First-principles data

Calculations on W₂SrO₆ (#12) with Boltzmann equation in r2SCAN+U yield a relative contribution of phonon coherences to the lattice thermal conductivity at room temperature (BTE, r2SCAN+U) of 5.00 % and an average phonon linewidth-to-frequency ratio at room temperature from the Boltzmann transport equation with r2SCAN+U of 2.10 %.

Calculations on NpNa₄O₅ (#87) with Boltzmann equation in r2SCAN+U yield a relative contribution of phonon coherences to the lattice thermal conductivity at room temperature (BTE, r2SCAN+U) of 5.00 %, a lattice thermal conductivity anisotropy κ_max/κ_min at room temperature (r2SCAN+U) of 1.5 and a r2SCAN+U average phonon linewidth-to-frequency ratio at room temperature of 2.9 %.

With Boltzmann equation in r2SCAN+U, we obtain for V₄Hf₃O₁₆ (#2) a relative contribution of phonon coherences to the lattice thermal conductivity at room temperature (BTE, r2SCAN+U) of 27.61 %, a ratio of maximum to minimum directional lattice thermal conductivity at room temperature from the Boltzmann transport equation with r2SCAN+U of 1.38, a lowest directional κL at room temperature (r2SCAN+U, phonon BTE) of 2.10 W m-1 K-1, a r2SCAN+U average phonon linewidth-to-frequency ratio at room temperature of 2.7 % and an isotropically averaged lattice contribution to the thermal conductivity at room temperature (DFT+U, r2SCAN functional) of 2.48 W m-1 K-1.

Calculations on Cu11V6O26 (P-1) with Boltzmann equation in r2SCAN+U yield a relative contribution of phonon coherences to the lattice thermal conductivity at room temperature (BTE, r2SCAN+U) of 33.45 % and an average phonon linewidth-to-frequency ratio at room temperature from the Boltzmann transport equation with r2SCAN+U of 3.92 %.

Calculations on WSi₂O₆ (#15) with Boltzmann equation in r2SCAN+U yield a relative contribution of phonon coherences to the lattice thermal conductivity at room temperature (BTE, r2SCAN+U) of 6.76 % and an average phonon linewidth-to-frequency ratio at room temperature from the Boltzmann transport equation with r2SCAN+U of 1.76 %.

With Boltzmann equation in r2SCAN+U, we obtain for CuYO₂ (#13) a relative contribution of phonon coherences to the lattice thermal conductivity at room temperature (BTE, r2SCAN+U) of 2.23 %, a ratio of maximum to minimum directional lattice thermal conductivity at room temperature from the Boltzmann transport equation with r2SCAN+U of 2.05, a lowest directional κL at room temperature (r2SCAN+U, phonon BTE) of 6.78 W m-1 K-1, an average phonon linewidth-to-frequency ratio at room temperature from the Boltzmann transport equation with r2SCAN+U of 1.78 % and an isotropically averaged lattice contribution to the thermal conductivity at room temperature (DFT+U, r2SCAN functional) of 10.0 W m-1 K-1.

With Boltzmann equation in r2SCAN+U, we obtain for Ti₄Ni₁₅O₂₄ (#164) a relative contribution of phonon coherences to the lattice thermal conductivity at room temperature (BTE, r2SCAN+U) of 4.93 % and an average phonon linewidth-to-frequency ratio at room temperature from the Boltzmann transport equation with r2SCAN+U of 1.36 %.

Calculations on Ni₃Zn₂O₈ (#12) with Boltzmann equation in r2SCAN+U yield a relative contribution of phonon coherences to the lattice thermal conductivity at room temperature (BTE, r2SCAN+U) of 1.75 %, a lattice thermal conductivity anisotropy κ_max/κ_min at room temperature (r2SCAN+U) of 1.7, a lowest directional κL at room temperature (r²SCAN+U) of 12.72 W m-1 K-1, a r2SCAN+U average phonon linewidth-to-frequency ratio at room temperature of 1.1 % and a directionally averaged κL at room temperature (BTE, r2SCAN+U) of 17.47 W m-1 K-1.

Calculations on FeB4O7 (Cmcm) with Boltzmann equation in r2SCAN+U yield a relative contribution of phonon coherences to the lattice thermal conductivity at room temperature (BTE, r2SCAN+U) of 5.64 % and an average phonon linewidth-to-frequency ratio at room temperature from the Boltzmann transport equation with r2SCAN+U of 1.10 %.

Calculations on CmVO₄ (#88) with Boltzmann equation in r2SCAN+U yield a relative contribution of phonon coherences to the lattice thermal conductivity at room temperature (BTE, r2SCAN+U) of 4.89 % and a r2SCAN+U average phonon linewidth-to-frequency ratio at room temperature of 1.8 %.

Calculations on CaCrTiP₃O₁₂ (#161) with Boltzmann equation in r2SCAN+U yield a relative contribution of phonon coherences to the lattice thermal conductivity at room temperature (BTE, r2SCAN+U) of 39.47 % and an average phonon linewidth-to-frequency ratio at room temperature from the Boltzmann transport equation with r2SCAN+U of 3.62 %.

Calculations on Tm₂CuS₂O₁₄Te₂ (#2) with Boltzmann equation in r2SCAN+U yield a relative contribution of phonon coherences to the lattice thermal conductivity at room temperature (BTE, r2SCAN+U) of 14.67 % and an average phonon linewidth-to-frequency ratio at room temperature from the Boltzmann transport equation with r2SCAN+U of 2.64 %.

Calculations on Mo₂La₅O₁₂ (#5) with Boltzmann equation in r2SCAN+U yield a relative contribution of phonon coherences to the lattice thermal conductivity at room temperature (BTE, r2SCAN+U) of 10.53 % and an average phonon linewidth-to-frequency ratio at room temperature from the Boltzmann transport equation with r2SCAN+U of 2.82 %.

With Boltzmann equation in r2SCAN+U+rVV10, we obtain for V₂Te₂O₇F₂ (#2) a relative contribution of phonon coherences to the lattice thermal conductivity at room temperature (BTE, r2SCAN+U) of 18.00 %, a lattice thermal conductivity anisotropy ratio κ_max/κ_min at room temperature (dispersion-corrected r2SCAN+U) of 2.4 and a frequency-normalised mean phonon broadening at room temperature in r2SCAN+U with van der Waals interactions of 4.4 %.

With Boltzmann equation in r2SCAN+U, we obtain for MnFe₃P₄O₁₆ (#7) a relative contribution of phonon coherences to the lattice thermal conductivity at room temperature (BTE, r2SCAN+U) of 10.00 % and a r2SCAN+U average phonon linewidth-to-frequency ratio at room temperature of 1.8 %.

With Boltzmann equation in r2SCAN+U, we obtain for GaCo₄LiO₈ (#166) a relative contribution of phonon coherences to the lattice thermal conductivity at room temperature (BTE, r2SCAN+U) of 1.30 %, a ratio of maximum to minimum directional lattice thermal conductivity at room temperature from the Boltzmann transport equation with r2SCAN+U of 1.01, a lowest directional κL at room temperature (r2SCAN+U, phonon BTE) of 59.92 W m-1 K-1, an average phonon linewidth-to-frequency ratio at room temperature from the Boltzmann transport equation with r2SCAN+U of 0.29 % and an isotropically averaged lattice contribution to the thermal conductivity at room temperature (DFT+U, r2SCAN functional) of 60.1 W m-1 K-1.

With Boltzmann equation in r2SCAN+U, we obtain for CrYTeO₆ (#163) a relative contribution of phonon coherences to the lattice thermal conductivity at room temperature (BTE, r2SCAN+U) of 2.50 % and an average phonon linewidth-to-frequency ratio at room temperature from the Boltzmann transport equation with r2SCAN+U of 0.81 %.

With Boltzmann equation in r2SCAN+U, we obtain for MgCu₂O₄ (#141) a relative contribution of phonon coherences to the lattice thermal conductivity at room temperature (BTE, r2SCAN+U) of 2.97 %, a ratio of maximum to minimum directional lattice thermal conductivity at room temperature from the Boltzmann transport equation with r2SCAN+U of 5.69, a lowest directional κL at room temperature (r2SCAN+U, phonon BTE) of 6.01 W m-1 K-1, an average phonon linewidth-to-frequency ratio at room temperature from the Boltzmann transport equation with r2SCAN+U of 0.97 % and a directionally averaged κL at room temperature (BTE, r2SCAN+U) of 24.82 W m-1 K-1.

Calculations on Ca2ZnFeSi4O12 (C2) with Boltzmann equation in r2SCAN+U yield a relative contribution of phonon coherences to the lattice thermal conductivity at room temperature (BTE, r2SCAN+U) of 16.02 % and a r2SCAN+U average phonon linewidth-to-frequency ratio at room temperature of 2.2 %.

Calculations on Mg4VO5 (I4/m) with Boltzmann equation in r2SCAN+U yield a relative contribution of phonon coherences to the lattice thermal conductivity at room temperature (BTE, r2SCAN+U) of 1.61 % and a r2SCAN+U average phonon linewidth-to-frequency ratio at room temperature of 0.7 %.

Calculations on NiMg₃O₄ (#221) with Boltzmann equation in r2SCAN+U yield a relative contribution of phonon coherences to the lattice thermal conductivity at room temperature (BTE, r2SCAN+U) of 1.64 % and an average phonon linewidth-to-frequency ratio at room temperature from the Boltzmann transport equation with r2SCAN+U of 0.88 %.

Calculations on NiMgO₂ (#129) with Boltzmann equation in r2SCAN+U yield a relative contribution of phonon coherences to the lattice thermal conductivity at room temperature (BTE, r2SCAN+U) of 1.25 % and an average phonon linewidth-to-frequency ratio at room temperature from the Boltzmann transport equation with r2SCAN+U of 1.01 %.

With Boltzmann equation in r2SCAN+U, we obtain for CuLuO₃ (#62) a relative contribution of phonon coherences to the lattice thermal conductivity at room temperature (BTE, r2SCAN+U) of 4.43 %, a ratio of maximum to minimum directional lattice thermal conductivity at room temperature from the Boltzmann transport equation with r2SCAN+U of 2.03, a lowest directional κL at room temperature (r2SCAN+U, phonon BTE) of 5.01 W m-1 K-1, an average phonon linewidth-to-frequency ratio at room temperature from the Boltzmann transport equation with r2SCAN+U of 1.57 % and a directionally averaged κL at room temperature (BTE, r2SCAN+U) of 7.12 W m-1 K-1.

With Boltzmann equation in r2SCAN+U, we obtain for Co4Nb2O9 (P-3c1) a relative contribution of phonon coherences to the lattice thermal conductivity at room temperature (BTE, r2SCAN+U) of 16.00 % and a r2SCAN+U average phonon linewidth-to-frequency ratio at room temperature of 3.3 %.

With Boltzmann equation in r2SCAN+U, we obtain for MoBO3 (P63/m) a relative contribution of phonon coherences to the lattice thermal conductivity at room temperature (BTE, r2SCAN+U) of 0.58 % and an average phonon linewidth-to-frequency ratio at room temperature from the Boltzmann transport equation with r2SCAN+U of 0.75 %.

Calculations on VMg₃O₄ (#166) with Boltzmann equation in r2SCAN+U yield a relative contribution of phonon coherences to the lattice thermal conductivity at room temperature (BTE, r2SCAN+U) of 1.17 % and an average phonon linewidth-to-frequency ratio at room temperature from the Boltzmann transport equation with r2SCAN+U of 0.63 %.

With Boltzmann equation in r2SCAN+U, we obtain for CuTi2O5 (C2/c) a relative contribution of phonon coherences to the lattice thermal conductivity at room temperature (BTE, r2SCAN+U) of 15.25 % and an average phonon linewidth-to-frequency ratio at room temperature from the Boltzmann transport equation with r2SCAN+U of 2.97 %.

With Boltzmann equation in r2SCAN+U, we obtain for Cu₂Ba₂O₅ (#33) a relative contribution of phonon coherences to the lattice thermal conductivity at room temperature (BTE, r2SCAN+U) of 12.72 %, a ratio of maximum to minimum directional lattice thermal conductivity at room temperature from the Boltzmann transport equation with r2SCAN+U of 1.23, a lowest directional κL at room temperature (r2SCAN+U, phonon BTE) of 2.10 W m-1 K-1, an average phonon linewidth-to-frequency ratio at room temperature from the Boltzmann transport equation with r2SCAN+U of 2.20 % and a directionally averaged κL at room temperature (BTE, r2SCAN+U) of 2.32 W m-1 K-1.

With Boltzmann equation in r2SCAN+U, we obtain for LiFe2F7 (P21/c) a relative contribution of phonon coherences to the lattice thermal conductivity at room temperature (BTE, r2SCAN+U) of 28.62 % and a r2SCAN+U average phonon linewidth-to-frequency ratio at room temperature of 4.1 %.

Calculations on CoBe₂CuO₄ (#82) with Boltzmann equation in r2SCAN+U yield a relative contribution of phonon coherences to the lattice thermal conductivity at room temperature (BTE, r2SCAN+U) of 2.61 % and an average phonon linewidth-to-frequency ratio at room temperature from the Boltzmann transport equation with r2SCAN+U of 1.74 %.

With Boltzmann equation in r2SCAN+U, we obtain for Pt₂PdMnO₆ (#146) a relative contribution of phonon coherences to the lattice thermal conductivity at room temperature (BTE, r2SCAN+U) of 0.78 % and an average phonon linewidth-to-frequency ratio at room temperature from the Boltzmann transport equation with r2SCAN+U of 0.81 %.

With Boltzmann equation in r2SCAN+U, we obtain for perovskite YTiO3 (Pnma) a relative contribution of phonon coherences to the lattice thermal conductivity at room temperature (BTE, r2SCAN+U) of 8.68 % and an average phonon linewidth-to-frequency ratio at room temperature from the Boltzmann transport equation with r2SCAN+U of 1.95 %.